Simulation summary

With DFT-PBEsol, we obtain for ordered Y2Co2In0.5Ga0.5 [C2/m] an alloy formation enthalpy from the Immm parent compounds Y2Co2Ga and Y2Co2In of 4.441 meV per atom, a Poisson's ratio from the Hill-averaged bulk and shear moduli of 0.329, a polycrystalline longitudinal elastic wave velocity vl of 4.676 km s⁻¹, a polycrystalline transverse sound velocity of 2.362 km s⁻¹ and a Debye temperature ΘD from the average sound velocity of 298.9 K.